Simulation summary

Compound & Symmetry & Case & Method & Remark & m_e* [m0] \\
\hline
InGaSSe & - & nanosheet, under an in-plane biaxial strain of +0.5% & r²SCAN & - & 0.22 \\
PbGe4Se3Te2 & R3m, #160 & (0001) in-plane biaxial strain of -1.2% & GGA-PBEsol & doubtful: the gap is so narrow that the bands may be inverted & 0.20 \\